Calculated properties

formula; symmetry; system; functional; remark; result
cleavage of the Si-H bond of Si(CH3)3-H (a cluster model of hydrogen-rich SiC or SiCO) by HF2⁻ in aqueous solution; -; 3 extra explicit H2O, [etchant] = 1 M, direct route, no adduct; B3LYP-D4/C-PCM; this method missed its lab check; Gibbs energy rise at 25 °C (between the two points that set ωB97M-V's barrier) 113.7 kJ/mol
trivalent Ge center back-bonded to two Ge atoms and one O atom near the Ge(001)/HfO2 interface; -; 0.4 Å into the Ge from interface 2, the lower (001) face of Ge against HfO2, total charge -1, reaction: Ge-H + H in a bond of the channel → bare Ge + H2; r2SCAN meta-GGA; "one path at one site in one model; the bonds that change differ from those named; may include a change elsewhere in the stack; an end point may not be fully relaxed; the products have a lower arrangement; not checked against measurements"; reverse barrier 1.28 eV
monoclinic HfO2; P21/c; scandium substitutional on hafnium next to a hydrogen interstitial, charge state 0; r2SCAN meta-GGA; -; Bader charge of O (one atom 5.3 Å from the defect's centre) -1.35 e
a Si dangling bond (backed by three C) near the interface of nitrided SiO2 on the polar faces of 4H-SiC; -; 0.7 Å into the 4H-SiC from interface 1, the Si face, (0001), of 4H-SiC against nitrided SiO2, total charge 0, reaction: Si-H + HF → Si-F + H2; r2SCAN meta-GGA; "one path at one site in one model; the products have a lower arrangement; not checked against measurements"; energy of the final state relative to the neutral passivated site alone and HF in the gas -1.08 eV
amorphous GaZnO_x (Ga/Zn = 2/1); -; O atom (bonded to 2 Ga at 1.80 to 1.83 Å), defect-free, melt-quenched sample 6; LAK on r2SCAN geometries; "such values missed their lab check; a learned potential made the glass"; quadrupole coupling C_Q of ¹⁷O -4.96 MHz
product-complex minimum on the gas-phase potential energy surface for the protolysis AlF3 + HBr → AlBrF2 + HF; -; calculated as a singlet; PW6B95-D3(BJ)//ωB97X-D3(BJ); not checked against measurements; enthalpy at 298 K relative to the separated reactants -36.0 kJ/mol
polar o-phase (Pca21) Hf0.5Zr0.5O2 (111) layer between two grounded Pt (111) contacts; -; 6 cation planes thick, ordered alloy, fcc Pt strained to fit the film, abrupt single-domain model, polarization counted from cubic fluorite, with 1/2 O added for each outermost cation at its top interface, polarized away from the top interface; r2SCAN+rVV10; "not checked against measurements; an electrode reconstructed"; out-of-plane electric field in the film (negative if it opposes the polarization) -5.3 MV/cm
reaction Rh(EtCp)(cod)* → Rh(cod)* + (EtCp)* on Rh(211) precovered with 7.9 NH per nm²; -; 1.78 nm² cell, cod: 1,5-cyclooctadiene; harmonic transition-state theory on optB88-vdW//rev-vdW-DF2; "the same calculation in rev-vdW-DF2 missed its lab check on clean surfaces' barriers; any barrier to entering the layer is left out; only an estimate, as no saddle converged; may be too fast, as any rise to the separated fragments isn't counted"; log10 of the reaction probability per collision from the gas (300 °C, if the layer doesn't block it) -5.4
monoclinic ZrO2; -; zinc substitutional on zirconium, charge -1, spin 1/2, about C1 symmetry, nucleus: O with 2 Zr at 2.08 to 2.13 Å and 1 O at 2.39 Å, with the most spin; HSE06 hybrid DFT; this charge is never the stable one; "isotropic ¹⁷O hyperfine coupling a -43.2 MHz; axial ¹⁷O hyperfine coupling b (A∥ = a + 2b) -116 MHz; quadrupole coupling eQVzz/h of ¹⁷O -13.5 MHz; field-gradient asymmetry η 0.25; net spin on the atom (in its Voronoi cell) 0.762 electrons; net s spin on the atom (in its PAW sphere) 0.011 electrons"
Fe; Im-3m; chlorine interstitial, FM, p_HCl = p_H2 = 1 bar, compound phases excluded; RPBE; "not checked against measurements; the small cell strains the interstitial, raising its energy"; "log10 of the solubility in Cl atoms per host atom (100 °C) -81.9; log10 of the solubility in Cl atoms per host atom (400 °C) -47.5; log10 of the solubility in Cl atoms per host atom (800 °C) -31.5"
amorphous In-Ga-Zn oxide (In:Ga:Zn = 2:1:1); -; "O atom (bonded to 1 In, 1 Ga and 1 Zn; to 1 In, 2 Ga and 1 Zn without the defect; 2.37 Å from the defect) at an O vacancy (charge 0; the missing O was bonded to 1 In and 2 Ga; nearest metals Ga at 1.1 Å, Ga at 1.7 Å, In at 2.6 Å, In at 3.0 Å and Zn at 3.3 Å)"; LAK on r2SCAN geometries; "such values missed their lab check; a learned potential made the glass"; quadrupole coupling C_Q of ¹⁷O 2.80 MHz
solid Fe2(StBu)2(NO)4; -; C2/m molecular crystal with 1 formula unit in the primitive unit cell; rev-vdW-DF2; -; "mean Fe-N bond length 1.643 Å; mean Fe-S bond length 2.207 Å; mean bridged Fe-Fe distance 2.629 Å; shortest intermolecular C-H contact 2.89 Å; shortest intermolecular H-H contact 2.34 Å; shortest intermolecular O-H contact 2.74 Å"
Ru2Al3; I4/mmm; N at a vacancy of Ru near Ru on Al's site, replacing one 2a Al atom; r2SCAN + defect scattering theory; not checked against measurements; "residual resistivity in the dilute limit (averaged over directions) 95.7 μΩ cm per at.%; residual resistivity in the dilute limit (along a) 65.4 μΩ cm per at.%; residual resistivity in the dilute limit (along c) 156 μΩ cm per at.%"
α-Al2O3; -; platinum interstitial, spin-polarized, total moment 1 μB at charge state +3 and 0 μB at charge state +2; HSE06 hybrid DFT; the same atoms are lower as another defect; "transition level above valence band (+3/+2) 2.73 eV; transition level below conduction band (+3/+2) 5.38 eV"
an extra Y atom in phosphosilicate glass with one P to eight Si; -; charge +2, mean over cells' lowest sites; r2SCAN meta-GGA; "the glass is a bond-switching model; charge or spin leaves the guest in some cells; an electronic state is unsure"; "Bader charge of Y 2.33 e; net spin moment 1 μB"
cubic SrTiO3 (Pm-3m) doped with Nb on 12.5% of the Ti sites (2.1×10²¹ cm⁻³); -; periodically doped with neutral impurities, r2SCAN cell parameters from before doping, excluding SOC; HSE06 on r2SCAN geometries; "not checked against measurements; forms that distort the whole host were lower; unreliable, as the coarse k-mesh may polarize the carriers falsely"; "spin splitting of the valence band edge (minority minus majority) -0.012 eV; spin splitting of the conduction band edge (minority minus majority) 0.043 eV"
coherent, periodic (110) multilayer of perovskite-phase SrTiO3 and SrZrO3; -; 1/3 periodicity in cation planes, mechanically free, P21 space group, pseudocubic axes chosen so that a ≤ b; r2SCAN+rVV10; not checked against measurements; "lattice constant a 4.046 Å; lattice constant b 4.047 Å; lattice constant c 4.083 Å; volume per formula unit 66.85 Å³; mean bond angle at the anions that join octahedra 158.4 degrees; largest deviation of a cell angle from 90° 0.2 degrees"
Cu; Fm-3m; Ag_Cu–P_Cu defect pair, 2.68 Å pair in a 108-site cell, parent sites 2.53 Å apart, 4 host atoms common to both first shells; r2SCAN meta-GGA; -; "change in the relaxation volume on pairing 0.2 Å³; largest displacement of a host atom 0.08 Å; Bader charge of Ag -0.12 e; shortest Ag-Cu distance 2.59 Å; displacement of Ag off the lattice site 0.00 Å; Bader charge of P -0.55 e"
initially bare TiN(100), after 11.2 exchanges per nm² of N for 2 O; -; one impact of a neutral 25 eV Ar atom, incident along the normal, on a line that passes 1.72 Å from O 0.4 Å above the top and 1.61 Å from O 0.2 Å above the top, slab at 0 K; r2SCAN molecular dynamics; one trajectory, not a mean; "greatest depth of the Ar (below the host's highest atom, negative above it) -0.54 Å; closest approach of the projectile to any O atom 1.97 Å; closest approach of the projectile to any Ti atom 1.63 Å; greatest recoil energy of any of the slab's Ti atoms 8.46 eV; greatest recoil energy of any of the slab's N atoms 0.56 eV; greatest recoil energy of any of the slab's O atoms 2.43 eV"
net deposition reaction 5 Mo(CO)6(gas) + 3 SiH4(gas) = Mo5Si3(solid) + 30 CO(gas) + 6 H2(gas); -; -; CCSD(T) with measured sublimation enthalpies and rev-vdW-DF2's formation energy of the solid; -; reaction enthalpy at 298 K 8.94 eV
β-phase Si3N4(0001) at coverages of 6.0 NH2 nm⁻² and 6.0 NH nm⁻²; -; "reaction N-Ta(NMe2)4* + NH3 + NH3 → N-Ta(NH2)(NMe2)3* + HNMe2 + NH3 (co-reactant's ligand exchange; following N-H* + Ta(NMe2)5 → N-Ta(NMe2)4* + HNMe2; the grafted Ta is bonded to one NH of the surface), simulation box cross-sectional area: 1.50 nm2"; transition-state theory on HSE06-D3(BJ)//r2SCAN+rVV10; r2SCAN+rVV10 missed its lab check on barriers; "log10 of the rate constant of crossing the barrier in s⁻¹ (from the adsorbed state, 100 °C) -2.4; log10 of the rate constant of crossing the barrier in s⁻¹ (from the adsorbed state, 200 °C) 0.1; log10 of the rate constant of crossing the barrier in s⁻¹ (from the adsorbed state, 300 °C) 1.8; log10 of the rate constant of crossing the barrier in s⁻¹ (from the adsorbed state, 400 °C) 2.9"
[Bi(C2HO4)(H2O)6]²⁺ in aqueous solution; -; "dodecahedral, singlet, ligand bound by 2 carboxyl O, protonated at carboxyl O; ligand, in any protonation state: oxalate"; ωB97M-V/SMD//B3LYP-D4 with no outer waters; -; "lowest Wiberg bond order from Bi to the ligand's carboxyl O 0.18; highest Wiberg bond order from Bi to the ligand's carboxyl O 0.32; lowest Wiberg bond order from Bi to water 0.20; highest Wiberg bond order from Bi to water 0.25"
the reaction Si2H6* → 2 SiH3* on Ni-terminated δ-Ni2Si(100) (axes b < a < c) precovered with 5.7 CO per nm²; -; 1.05 nm² cell; rev-vdW-DF2; "not checked against measurements; an adsorbate has partly split; it may split as it lands; the layer rearranges into a higher form than its reference, and a lower one may exist"; reaction energy (each species adsorbed separately) -0.86 eV
amorphous InGaZnO_x (In/Ga/Zn molar ratio 10/1/1); -; O atom (bonded to 3 In and 1 Zn at 1.95 to 2.29 Å), defect-free, melt-quenched sample 6; LAK on r2SCAN geometries; "such values missed their lab check; a learned potential made the glass"; quadrupole coupling C_Q of ¹⁷O -1.25 MHz
H-terminated Si(110) (apart from the reaction site); -; "band of the rock of CH3 bonded to Ga (the 2nd highest in wavenumber of 3 such; 2 modes per cell) at the reacting site after the step Ga(CH3)3(g) → Ga(CH3)2* + CH3* (at two bonded surface atoms (bare Si and bare Si)), computational cell 1.3 nm² in area"; DFT (PBEsol); the product may have lower forms; harmonic wavenumber (intensity-weighted mean) 675 cm-1
isolated Au adatom on Pt(111) under 3% biaxial compressive strain; -; -; r2SCAN+rVV10; "this method missed its lab check on metal adatoms; the adatom is partly embedded, or the surface buckles under it; probably depends on the cell's size; the program warned about an electronic state"; adsorption energy from the free atom (negative if bound) -3.224 eV
conversion of [WO2(C2O4)(OH)2]²⁻ and C2H2O4 to [WO2(C2HO4)(C2O4)(OH)]²⁻ and H2O in the aqueous phase; -; ligand, in any protonation state: oxalate; ωB97M-V/C-PCM//B3LYP-D4 with no outer waters; not checked against measurements, and ωB97M-V/SMD's mean absolute error on binding constants is 9.3 log units; log10 of the equilibrium constant at 25 °C 7.9
RuH2(PF3)4 adsorbate on the Al/Ru-terminated RuAl(110) facet; -; -; detailed balance with unit sticking on r2SCAN+rVV10//rev-vdW-DF2; "the same calculation in rev-vdW-DF2 missed its lab check on binding energies; a pose with a barely broken bond is lower; some starts fell apart, so it may be short-lived; the slab's lower magnetic state isn't used"; "log10 of the desorption rate constant in s⁻¹ (200 °C) 2.7; log10 of the desorption rate constant in s⁻¹ (300 °C) 5.4; log10 of the desorption rate constant in s⁻¹ (400 °C) 7.2"
reaction TiCpCl3* → TiCl3* + (Cp)* on Al-terminated γ-TiAl(110) precovered with 19.0 Ti per nm²; -; slab area 1.37 × 10⁻¹⁴ cm² per cell; optB88-vdW//rev-vdW-DF2; "the same calculation in rev-vdW-DF2 missed its lab check on clean surfaces' barriers; the barrier may be far too high, as the path may not begin at the reactant's lowest pose; the surface itself rearranges; the layer rearranges into a lower form than its reference; the path may rise further; only an estimate, as no saddle converged"; energy of the transition state relative to the gas-phase reactant -5.29 eV
amorphous Ta2O5 with 4.7 OH/nm²; -; "reaction O-Ta(NMe2)4* + H2O → O-Ta(NMe2)3(OH)* + HNMe2 (co-reactant's ligand exchange; following O-H* + Ta(NMe2)5 → O-Ta(NMe2)4* + HNMe2; the grafted Ta is bonded to one O and one OH of the surface), slab model with a 1.27 nm² lateral cell"; r2SCAN+rVV10; one patch of a glass that a learned potential made; "Bader charge of the reacting Ta atom at the transition state 2.74 e; Bader charge of the reacting N atom at the transition state -1.23 e"
RuSi; Pm-3m; vacancy-mediated migration of germanium, substitutional on the Si site, paired with a Si vacancy, chemical potentials limited by the elemental phases or spontaneous vacancy formation, competing compounds neglected; PBEsol on r2SCAN geometries; "the same calculation in r2SCAN missed its lab check; diffusion in real samples may be far faster"; "activation energy of diffusion with equilibrium vacancies (Ru-rich) 1.90 eV; activation energy of diffusion with equilibrium vacancies (Si-rich) 2.82 eV"
Cu-on-Mo substitution at the tetragonal-MoSi2(110)/wurtzite-AlN(000-1) coincidence interface, N-terminated on the AlN side; -; 0.71 nm² of interface per solute atom, surface cell ratio 4:9, relative rotation 0.1°, residual AlN strain -2.8% / -3.1%; DFT (PBEsol); "the same calculation in r2SCAN missed its lab check; an idealized interface, with no sites tried inside the AlN; may depend strongly on the coverage; the conductor would break within itself first; the fracture surfaces are metastable"; Rice-Wang change in the work of separation per solute atom (negative if embrittling) (solute on the MoSi2 fracture surface) -1.98 eV